DFT results

cubic RbCdF3 (Pm-3m, cubic) | PBEsol | lowest optical-branch frequency at the BZ center (negative for an imaginary mode): 54.94 cm⁻¹ | average high-frequency dielectric constant: 2.455
ordered Ti0.2Zr0.8O2 (I4/mmm, tetragonal) | MACE-MPA-0 (machine-learned potential) | lowest optical-branch frequency at the BZ center (negative for an imaginary mode): -186.3 cm⁻¹
Pb3Si3N8 (R-3m) | PET-MAD-S 1.6 (machine-learned potential) | lowest optical-branch frequency at the BZ center (negative for an imaginary mode): 41.24 cm⁻¹
MoOs2Al (Fm-3m, cubic) | MACE-MPA-0 (machine-learned potential) | lowest optical-branch frequency at the BZ center (negative for an imaginary mode): 59.32 cm⁻¹
NbZr2Te6 (C2/m) | PET-OMat-S (machine-learned potential) | lowest optical-branch frequency at the BZ center (negative for an imaginary mode): 50.73 cm⁻¹
Be (P6_3/mmc, hexagonal), -0.8% equibiaxial strain in (0001) | PBEsol | lowest optical-branch frequency at the BZ center (negative for an imaginary mode): 474.1 cm⁻¹
KLiHfN2 (P-4m2) | PET-OMat-S (machine-learned potential) | lowest optical-branch frequency at the BZ center (negative for an imaginary mode): 82.13 cm⁻¹
CuInF2Cl2 (P4mm) | LDA (remark: doubtful) | lowest optical-branch frequency at the BZ center (negative for an imaginary mode): 29.63 cm⁻¹
GdTlSeTe (R3m, rhombohedral) | MACE-MPA-0 (machine-learned potential) | lowest optical-branch frequency at the BZ center (negative for an imaginary mode): 37.00 cm⁻¹
HgMgSeTe (R3m, rhombohedral) | PBE | lowest optical-branch frequency at the BZ center (negative for an imaginary mode): 32.32 cm⁻¹
tetragonal BaTiO3 (P4mm, tetragonal) | PBEsol | lowest optical-branch frequency at the BZ center (negative for an imaginary mode): -110.2 cm⁻¹ | average high-frequency dielectric constant: 6.207 | static refractive index n(0) averaged over directions: 2.491 | linear birefringence (e-ray index minus o-ray index): -0.143 [measured: electronic permittivity 5.8 (square of refractive index), refractive index 2.4 (perovskite), size of the birefringence 0.064 (single crystal, at 600 nm)]
MoRu2Al (Fm-3m), on the lattice of TaRu2Al | PBE | lowest optical-branch frequency at the BZ center (negative for an imaginary mode): 118.7 cm⁻¹
sinoite (Si2N2O), +3% equibiaxial strain in (001) | PBEsol | lowest optical-branch frequency at the BZ center (negative for an imaginary mode): 188.6 cm⁻¹
ordered Na0.5Li0.5C (Imm2, orthorhombic), +3% equibiaxial strain in (010) | PET-OMAD-S (machine-learned potential) | lowest optical-branch frequency at the BZ center (negative for an imaginary mode): 153.2 cm⁻¹
Li6O2ClBr (P4/mmm, tetragonal), -2% equibiaxial strain in (001) | r2SCAN | lowest optical-branch frequency at the BZ center (negative for an imaginary mode): 120.1 cm⁻¹
NbSe2, sheet, -1.5% biaxial strain in its plane | MACE-MPA-0 (machine-learned potential) | lowest optical-branch frequency at the BZ center (negative for an imaginary mode): 118.0 cm⁻¹
CdPbS2 (Pmmn, orthorhombic) | PBEsol | lowest optical-branch frequency at the BZ center (negative for an imaginary mode): -40.82 cm⁻¹ | average high-frequency dielectric constant: 13.00 | static refractive index n(0) averaged over directions: 3.605
BN, 2D slab, uniaxial strain of +2.4% parallel to the shortest primitive vector | LDA | lowest optical-branch frequency at the BZ center (negative for an imaginary mode): 823.3 cm⁻¹
MgSiP2 (P3m1, trigonal) | r2SCAN | lowest optical-branch frequency at the BZ center (negative for an imaginary mode): 86.07 cm⁻¹
Nb3CO2 (P-3m1) | MACE-MPA-0 (machine-learned potential) | lowest optical-branch frequency at the BZ center (negative for an imaginary mode): -33.43 cm⁻¹
Ba2AlTaO6 (P4/mmm, tetragonal) | MACE-MPA-0 (machine-learned potential) | lowest optical-branch frequency at the BZ center (negative for an imaginary mode): 56.89 cm⁻¹
Al5InAs6 (P31m, trigonal) | r2SCAN | lowest optical-branch frequency at the BZ center (negative for an imaginary mode): 66.85 cm⁻¹ | average high-frequency dielectric constant: 8.674 | static refractive index n(0) averaged over directions: 2.945
W3Nb (P2/m, monoclinic) | PET-OMAD-S (machine-learned potential) | lowest optical-branch frequency at the BZ center (negative for an imaginary mode): 138.4 cm⁻¹
TiO2 (P4_2/nmc, tetragonal), in the ZrO2 lattice | PET-OMat-S (machine-learned potential) | lowest optical-branch frequency at the BZ center (negative for an imaginary mode): -150.2 cm⁻¹